{"formula": "bare W(110)", "case": "reaction Mo(C6H6)2 → C12H11Mo* + H* (by C-H scission) at a full inhibitor layer of butanethiol (bound by BuSH → C4H9* + S* + ½ H2; 2.7 per nm²), 1.48 nm² cell", "xc": "optB88-vdW//r2SCAN+rVV10", "remark": "not checked against measurements; from a constrained structure, not a true saddle; the inhibitors move aside, over an unknown barrier; the top may be a constrained point on the way into the layer; the true top may be higher", "activation barrier (from the adsorbed state) [eV]": 1.77}
{"formula": "(Sr, Mo) co-doped monoclinic ZrO2 (P21/c) with 3.12% Sr and 3.12% Mo on the cation sites", "case": "stress-free, one quasi-random Zr30SrMoO64 cell", "xc": "LDA", "mean static permittivity (at fixed strain)": 20.5, "lowest principal static permittivity (at fixed strain)": 16.6, "middle principal static permittivity (at fixed strain)": 21.5, "highest principal static permittivity (at fixed strain)": 23.4}
{"formula": "Si2N2O layer on the (001) surface of silicon", "case": "Si atom (bonded to 1 O at 1.65 Å and 3 N at 1.75 to 1.80 Å; 3.9 Å into the amorphous Si2N2O from the interface) in a stack", "xc": "HSE06 ΔSCF", "remark": "atoms' shifts narrowly missed their lab check; one small model of the interface; the frozen core made Si's shifts 12% too large in test molecules; includes this model's interface dipole", "core-level Si 2p binding-energy shift (relative to the mean line inside the Si) [eV]": 3.49}
{"formula": "CO2* → CO* + O* on Rh(211) precovered with 15.0 O/nm²", "case": "1.07 nm² cell", "xc": "r2SCAN+rVV10//rev-vdW-DF2", "remark": "not checked against measurements; the surface itself rearranges; an adsorbed state may be short-lived; the search may have missed a lower arrangement of the layer; the slab's lower magnetic state isn't used", "reaction energy (each species adsorbed separately) [eV]": 1.73}